First-principles data

- Ir4ZnGa3 (P4/mmm): LDA reflectance at 589 nm 49.52 %, real refractive index (589 nm) 2.987, absorption index k at 589 nm 2.788, real refractive index (193 nm) 2.704, absorption index k at 193 nm 1.789
- cubic SnTiO3 (Pm-3m), started as Pmmm: PBEsol calculated smallest direct gap 1.016 eV